Calculated properties

We ran ωB97M-V//r²SCAN+rVV10 on MoO$_2$Cl$_2$ adsorbed at the bare ($\bar{1}$11) face of monoclinic ZrO$_2$ (coverage 0.75 per nm², reacted: split into MoO2Cl (on O and Zr) and Cl (on Zr), 1 Mo-Cl bond opened) (remark: not checked against measurements; other products may be lower) and found that its adsorption energy with surface reaction, referenced to the gas-phase molecule (exothermic negative) is -3.21 eV.
When CF$_2$ on Si(100)-(2×1) with each dimer atom capped by a single F (coverage 0.85 per nm², reacted: its C on 2 Si, inserted into a surface bond, and in the surface 1 Si-Si bond opened) is calculated with ωB97M-V//r²SCAN+rVV10 (remark: not checked against measurements; other products may be lower), the adsorption energy with surface reaction, referenced to the gas-phase molecule (exothermic negative) is -2.49 eV.
When 2,2,6,6-tetramethyl-3,5-heptanedione (enol) adsorbed on bare Cu2O(111) (coverage 0.81 per nm², reacted: split into C11H19O2 (on Cu) and H (on O), 1 O-H bond opened) is calculated with RPBE-D3//r²SCAN+rVV10 (remark: other products may be lower), the adsorption energy with surface reaction, referenced to the gas-phase molecule (exothermic negative) is -1.65 eV.
We ran r²SCAN+rVV10 on InMe3 adsorbed on fluorinated rutile SnO2(110), with 4.7 terminal F and 4.7 bridging F per nm² (coverage 0.78 per nm², reacted: split into InC2H6 (on F) and CH3 (on F), 1 In-C bond opened) (remark: not checked against measurements; electrons probably enter the slab's conduction band, so it's sensitive to the cell and method; depends on the slab's thickness) and found that its adsorption energy with surface reaction, referenced to the gas-phase molecule (exothermic negative) is -2.14 eV.
We ran rev-vdW-DF2//r²SCAN+rVV10 on SiH3(NMe2) adsorbed on hydroxylated wurtzite ZnO(10-10), with 3.0 terminal OH, 3.0 bridging OH and 3.0 H2O per nm² (coverage 0.75 per nm², reacted: SiC2H10N (with H from the surface, on O)) (remark: not checked against measurements; other products may be lower) and found that its adsorption energy with surface reaction, referenced to the gas-phase molecule (exothermic negative) is -0.65 eV.
We ran r²SCAN+rVV10 on H$_2$O/aminated m-HfO$_2$(001) (3.8 μ-NH$_2$ and 3.8 μ-OH per nm²) (coverage 0.95 per nm², reacted: split into OH (on Hf) and H (on N), 1 O-H bond opened) (remark: not checked against measurements; the surface is metastable, as it has a lower form; other products may be lower) and found that its adsorption energy with surface reaction, referenced to the gas-phase molecule (exothermic negative) is -1.62 eV.
When BF$_3$ adsorbed on the clean p(2×2) Si$_{0.5}$Ge$_{0.5}$(100) surface with buckled dimers (coverage 0.82 per nm², reacted: split into BF2 (on Ge) and F (on Si), 1 B-F bond opened) is calculated with ωB97M-V//r²SCAN+rVV10 (remark: the same calculation in r2SCAN+rVV10 missed its lab check; one random arrangement of the alloy; other products may be lower), the adsorption energy with surface reaction, referenced to the gas-phase molecule (exothermic negative) is -1.38 eV.
We ran HSE06-D3//r²SCAN+rVV10 on adsorbed HCl on amorphous Ta$_2$O$_5$ at an OH coverage of 4.7 groups per nm² (coverage 0.79 per nm², reacted: split into Cl (on Ta) and H (on O), 1 Cl-H bond opened) (remark: not checked against measurements; one small patch, and a learned potential made the glass; the surface is metastable, as it has a lower form; other products may be lower) and found that its adsorption energy with surface reaction, referenced to the gas-phase molecule (exothermic negative) is -1.39 eV.
We ran HSE06-D3//r²SCAN+rVV10 on SiCl$_2$(ads) on β-Si$_3$N$_4$(0001), surface termination 6.0 NH$_2$/nm² + 6.0 NH/nm² (coverage 0.67 per nm², reacted: SiNH2Cl2 (with NH2 from the surface, on Si)) (remark: not checked against measurements; other products may be lower) and found that its adsorption energy with surface reaction, referenced to the gas-phase molecule (exothermic negative) is -2.08 eV.
We ran r²SCAN+rVV10 on SiMeCl3 adsorbed on Ru(0001), with a quarter layer of O in hcp hollows (2×2) (coverage 0.99 per nm², reacted: split into SiCH3Cl (on O and Ru) and 2 × Cl (on Ru), 2 Si-Cl bonds opened) (remark: not checked against measurements; other products may be lower) and found that its adsorption energy with surface reaction, referenced to the gas-phase molecule (exothermic negative) is -2.80 eV.
When AlMe3 adsorbed on amorphous SiO2 with 4.1 OH per nm² (coverage 0.69 per nm², reacted: split into AlC2H6 (on O) and CH3 (on Si), 1 Al-C bond opened) is calculated with rev-vdW-DF2//r²SCAN+rVV10 (remark: the same calculation in r2SCAN+rVV10 missed its lab check; one small patch, and a learned potential made the glass; counts from the monomer, though the vapour can be largely dimers; the surface is metastable, as it has a lower form; other products may be lower), the adsorption energy with surface reaction, referenced to the gas-phase molecule (exothermic negative) is -2.14 eV.
We ran rev-vdW-DF2 on trisilylamine adsorbed on bare TiN(111), ending in Ti (coverage 1.08 per nm², reacted: split into Si3NH7 (on Ti) and 2 × H (on Ti), 2 Si-H bonds opened) (remark: the same calculation in r2SCAN+rVV10 missed its lab check; other products may be lower) and found that its adsorption energy with surface reaction, referenced to the gas-phase molecule (exothermic negative) is -8.75 eV.